Computed values

Crystal; System; Functional; Remark; Result
amorphous SiO₂ surface with 4.1 fluorine atoms per square nanometer; "etch step (*O)2SiF2 + ClF3(g) → (*O)SiF3 + *OClF2 (ClF3 breaking the Si-O back bond; once the site has reacted with 1 HF), at the silicon atom that originally has 1.56 and 1.57 Å Si-F bonds and 1.60 and 1.60 Å Si-O bonds, losing the 1.60 Å bond, 1.45 nm² per cell"; RPBE//r²SCAN+rVV10; "not checked against measurements; one patch of a glass that a learned potential made; one site of one small amorphous model; the surface is metastable, as it has a lower form"; "adsorption energy before reaction (negative if bound) 0.31 eV; reaction energy (from the separated reactants to the product) 0.32 eV; reaction energy (from the separated reactants to the product, at the best site found) -0.05 eV"
Si(100)-2×1 with the dangling bond of every dimer atom saturated by one Cl; etch step ClF3(g) → ClF (near the surface, with no covalent bond to it) + F (held as an anion, near the surface but with no covalent bond to it) + F (on the site's own Si), with the surface's Si-Si parted (the first reaction of ClF3 near the Si-Si dimer bond of (*Si)2(*SiCl)SiCl), computational cell spanning 1.18 nm² in the surface plane; HSE06-D3(BJ)//r²SCAN+rVV10 with a ωB97M-V cluster correction; not checked against measurements; adsorption energy before reaction (negative if bound) -0.05 eV